Simulation summary

- L12 Ga₃Sc (space group #221), Zn at the Ga position (Zn_Ga), 1 in every 24 substituted: vdW-DF2 density of states within about 0.4 eV of the Fermi energy 0.365 states/eV per atom
- Al₄NiCoIr₂ (space group #123), Fe at the Ni position (Fe_Ni), 1 in every 4 substituted: DFT (r2SCAN) density of states within about 0.4 eV of the Fermi energy 0.267 states/eV per atom, spin polarization near EF 30.26 %, net spin magnetic moment per cell 3.607 μB, largest atomic spin magnetic moment 1.021 μB
- Sc2Zn3In3 (space group Pmmm), Nb substituting for Sc, 25% Nb: r2SCAN+SOC density of states within about 0.4 eV of the Fermi energy 0.345 states/eV per atom
- Sc3As2Te (space group P63/mmc), Se substituting for Te, 1 in 8: MS-PBEl density of states within about 0.4 eV of the Fermi energy 0.285 states/eV per atom
- RuY₂LaCa (space group #123): hybrid DFT (HSE06) density of states within about 0.4 eV of the Fermi energy 0.788 states/eV per atom
- Mg6Rh2Pt (space group P-3m1), Zn substituting for Pt, 1 in 4: hybrid DFT (HSE06) density of states within about 0.4 eV of the Fermi energy 0.311 states/eV per atom
- NbO-type MoN, F at the N position (F_N), 1 in every 12 substituted: DFT (PBEsol) density of states within about 0.4 eV of the Fermi energy 0.402 states/eV per atom
- ZrHf₃N₄ (space group #194), Bi at the Hf position (Bi_Hf) (site 1 of 2), 5.56% Bi substitution: DFT (r2SCAN) density of states within about 0.4 eV of the Fermi energy 0.222 states/eV per atom
- GaTi₂N (space group #194), W at the Ga position (W_Ga), 1 in every 8 substituted: DFT (PBEsol) density of states within about 0.4 eV of the Fermi energy 0.463 states/eV per atom
- AlPt₂CaGe (space group #129), Pb at the Al position (Pb_Al), 10% Pb substitution: HSE12 density of states within about 0.4 eV of the Fermi energy 0.407 states/eV per atom
- InZnLa₂ (space group #123), neutral vacant In site (Vac_In), periodic cell with 32 atoms: DFT (r2SCAN) density of states within about 0.4 eV of the Fermi energy 0.865 states/eV per atom
- Nb₃Ta₅Ba₂O₁₂ (space group #69): DFT (r2SCAN) density of states within about 0.4 eV of the Fermi energy 0.195 states/eV per atom, alloy formation enthalpy from the P4/mmm parent compounds BaNb₄O₆ and BaTa₄O₆ -5.986 meV/atom
- AlW₃O₈ (space group #2): hybrid DFT (HSE06) density of states within about 0.4 eV of the Fermi energy 0.206 states/eV per atom
- Sc5Al3 (space group P4/mmm), neutral Sc-on-Al antisite (site 1 of 2), 32-atom cell: DFT (PBEsol) density of states within about 0.4 eV of the Fermi energy 0.967 states/eV per atom
- Cu₂Pd₃W (space group #123): HSE12s density of states within about 0.4 eV of the Fermi energy 0.410 states/eV per atom
- Zr₅Si₂As (space group #69): TASK density of states within about 0.4 eV of the Fermi energy 0.720 states/eV per atom
- NbZrCN (space group #156): HISS density of states within about 0.4 eV of the Fermi energy 0.174 states/eV per atom
- GaTa₅B₂ (space group #69): rev-vdW-DF2 density of states within about 0.4 eV of the Fermi energy 0.468 states/eV per atom
- AlGaPdRu (space group #47), neutral vacant Pd site (Vac_Pd), periodic cell with 32 atoms: DFT (PBEsol) density of states within about 0.4 eV of the Fermi energy 0.288 states/eV per atom
- Sn2S3Te (space group P1), Se substituting for Te (site 1 of 2), 1 in 4: DFT (r2SCAN) density of states within about 0.4 eV of the Fermi energy 0.108 states/eV per atom
- Cu₄RhSc (space group #216): WC density of states within about 0.4 eV of the Fermi energy 0.619 states/eV per atom
- FeCaPN (space group #129), Na at the Ca position (Na_Ca), 1 in every 8 substituted: r2SCAN+SOC density of states within about 0.4 eV of the Fermi energy 0.307 states/eV per atom
- Au₅Eu (space group #191), Sr at the Eu position (Sr_Eu), 1 in every 6 substituted: DFT (PBEsol) density of states within about 0.4 eV of the Fermi energy 1.346 states/eV per atom, spin polarization near EF 75.08 %, net spin magnetic moment per cell 34.85 μB, largest atomic spin magnetic moment 6.809 μB
- ZrPd2Au (space group I4/mmm): HISS density of states within about 0.4 eV of the Fermi energy 0.262 states/eV per atom